An O atom (bonded to 2 In and 2 Zn; 2.97 Å from the defect) at interstitial H (charge +1; as a hydroxyl; nearest metals In at 2.5 Å, In at 2.6 Å, Zn at 2.6 Å, In at 2.7 Å and Zn at 2.7 Å) in amorphous In-Ga-Zn-O (In:Ga:Zn = 5:1:3) was studied in r2SCAN meta-GGA (remark: such values missed their lab check; a learned potential made the glass), where its ¹⁷O QCC (C_Q) equals 2.78 MHz and its quadrupole asymmetry parameter η equals 0.75. Within r2SCAN meta-GGA, an O atom (bonded to 2 In and 2 Zn; 3.25 Å from the defect) at an O vacancy (charge +2; the missing O was bonded to 1 In, 1 Ga and 2 Zn; nearest metals Zn at 2.2 Å, Ga at 2.3 Å, Zn at 2.4 Å, In at 2.6 Å and Zn at 3.4 Å) in amorphous In-Ga-Zn oxide (In:Ga:Zn = 2:1:3) (remark: such values missed their lab check; a learned potential made the glass) is found to have a ¹⁷O QCC (C_Q) of -2.42 MHz and a quadrupole asymmetry parameter η of 0.79.